Computed values

Q: What does DFT (PBEsol) give for HfZrAg2 in P4mm?
A: The lowest zone-center optical phonon frequency (negative if imaginary) is 118.6 cm⁻¹, the phonon-limited in-plane resistivity ρab at 300 K is 13.87 micro-ohm cm, the phonon resistivity ρph parallel to c at T = 300 K is 16.88 micro-ohm cm, the λ is 0.259 and the electronic MFP λe (T = 300 K) is 9.201 nm.

Q: What does DFT (PBEsol) give for Sn5Si3C2 in R3m?
A: The lowest zone-center optical phonon frequency (negative if imaginary) is -25.20 cm⁻¹.

Q: What does r2SCAN meta-GGA give for In2GaAuO6 in P-1?
A: The lowest zone-center optical phonon frequency (negative if imaginary) is 87.00 cm⁻¹, the average high-frequency dielectric constant is 5.418 and the static refractive index n(0) averaged over directions is 2.328.

Q: What does rVV10 give for WF3 in C2/m (+1.6% (001) biaxial strain)?
A: The lowest zone-center optical phonon frequency (negative if imaginary) is 171.3 cm⁻¹.

Q: What does r2SCAN meta-GGA give for Fe2CrCSn in P4/mmm (-3% uniaxial strain along [001])?
A: The lowest zone-center optical phonon frequency (negative if imaginary) is 165.1 cm⁻¹.

Q: What does HSE12s give for Sc2ZrN3 in Immm?
A: The lowest zone-center optical phonon frequency (negative if imaginary) is 221.7 cm⁻¹.

Q: What does r2SCAN meta-GGA give for Ti2CO in R3m?
A: The lowest zone-center optical phonon frequency (negative if imaginary) is 232.1 cm⁻¹.

Task: estimate the SevenNet-0 (machine-learned potential) result for ordered In0.25Ga0.75N in Pmm2.
Answer: lowest zone-center optical phonon frequency (negative if imaginary) 107.7 cm⁻¹

Q: What does DFT-LDA give for KMg4Sb3 in R-3m?
A: The lowest zone-center optical phonon frequency (negative if imaginary) is 50.85 cm⁻¹.

Task: estimate the r2SCAN meta-GGA result for KRb3Ag4Se4 in I4mm (applied [001]–[110] shear of +5.4%).
Answer: lowest zone-center optical phonon frequency (negative if imaginary) 29.55 cm⁻¹

Q: What does rVV10 give for ZrSn2Te6 in C2/m?
A: The lowest zone-center optical phonon frequency (negative if imaginary) is 27.18 cm⁻¹.

Q: What does PET-OMAD-S (machine-learned potential) give for SnSiGe2 in Pm?
A: The lowest zone-center optical phonon frequency (negative if imaginary) is 33.31 cm⁻¹.

Q: What does DFT (PBEsol) give for ferroelectric orthorhombic HfO2 (-1% (001) biaxial strain)?
A: The lowest zone-center optical phonon frequency (negative if imaginary) is 122.8 cm⁻¹, the lattice thermal conductivity (κxx + κyy + κzz)/3 at 300 K is 12.86 W/m-K and the average κL at 300 K (isotopically pure) is 12.90 W/m-K.
In experiments on unstrained HfO2 (phase not stated), the thermal conductivity is 1.14 W/(m K) (298 to 698 K).

Q: What does DFT (PBEsol) give for Rb2PdSe2 in Immm?
A: The lowest zone-center optical phonon frequency (negative if imaginary) is 53.58 cm⁻¹, the average high-frequency dielectric constant is 6.460 and the static refractive index n(0) averaged over directions is 2.542.

Task: estimate the optPBE-vdW result for YRu in P6_3/mmc.
Answer: lowest zone-center optical phonon frequency (negative if imaginary) 85.93 cm⁻¹

Q: What does DFT (PBEsol) give for MgLaCu2 in Fm-3m (+3.6% (111) biaxial strain)?
A: The lowest zone-center optical phonon frequency (negative if imaginary) is 44.46 cm⁻¹.

Task: estimate the r2SCAN meta-GGA result for Sr3GeN3 in R-3.
Answer: lowest zone-center optical phonon frequency (negative if imaginary) 89.52 cm⁻¹, lattice thermal conductivity (κxx + κyy + κzz)/3 at 300 K 4.866 W/m-K, lattice contribution to the thermal conductivity normal to the c axis at 300 K 5.061 W/m-K, lattice thermal conductivity κL along c at 300 K 4.475 W/m-K and average κL at 300 K (isotopically pure) 4.886 W/m-K

Task: estimate the DFT (PBEsol) result for Zr4TiAg in P4/mmm.
Answer: lowest zone-center optical phonon frequency (negative if imaginary) 65.31 cm⁻¹, phonon-limited in-plane resistivity ρab at 300 K 73.46 micro-ohm cm, phonon resistivity ρph parallel to c at T = 300 K 154.2 micro-ohm cm, λ 1.103 and electronic MFP λe (T = 300 K) 1.804 nm

Q: What does PET-OMAD-S (machine-learned potential) give for ordered In0.8Al0.2Sb in R3m?
A: The lowest zone-center optical phonon frequency (negative if imaginary) is 26.79 cm⁻¹, the lattice thermal conductivity (κxx + κyy + κzz)/3 at 300 K is 8.957 W/m-K, the lattice contribution to the thermal conductivity normal to the c axis at 300 K is 9.945 W/m-K, the lattice thermal conductivity κL along c at 300 K is 6.980 W/m-K and the average κL at 300 K (isotopically pure) is 9.004 W/m-K.

Q: What does r2SCAN meta-GGA give for TlGaPAs in R3m (with the lattice vectors of InGaPAs)?
A: The lowest zone-center optical phonon frequency (negative if imaginary) is 28.34 cm⁻¹.

Task: estimate the PET-OMat-S (machine-learned potential) result for GaAl3PBi3 in Cm.
Answer: lowest zone-center optical phonon frequency (negative if imaginary) 31.69 cm⁻¹

Task: estimate the r2SCAN meta-GGA result for ordered Sn0.125Ge0.125Si0.75 in Pmm2 (applied [010]–[001] shear of +3%).
Answer: lowest zone-center optical phonon frequency (negative if imaginary) 77.25 cm⁻¹

Task: estimate the HSE06 hybrid DFT result for NiTe2 in Pnnm.
Answer: lowest zone-center optical phonon frequency (negative if imaginary) 55.44 cm⁻¹

Q: What does SOGGA11 give for CaBiO2I in I4mm?
A: The lowest zone-center optical phonon frequency (negative if imaginary) is 44.70 cm⁻¹.